Cu on Ga's site in wurtzite GaN (P63mc) (charge -1, spin 1/2, about Cs symmetry, nucleus: Ga with 4 N at 1.90 to 1.96 Å, 3.17 Å from the atom with the most spin, mean of 2 alike) was studied in DFT-HSE06 (remark: the isotropic part lacks core polarization), where its gallium-69 hyperfine parameter along the principal axis of weakest coupling equals -4.90 MHz, its intermediate-magnitude principal value of the ⁶⁹Ga hyperfine tensor equals -6.23 MHz and its ⁶⁹Ga A-tensor eigenvalue of largest magnitude equals -6.78 MHz.